Calculated properties

Hf2Ni21B6 (Fm-3m) was studied in r²SCAN, where its shear modulus G equals 95 GPa and its Young's modulus of elasticity equals 253 GPa. HfNiIr2 (P4/mmm, no. 123) was studied in r²SCAN, where its bulk elastic modulus equals 262 GPa.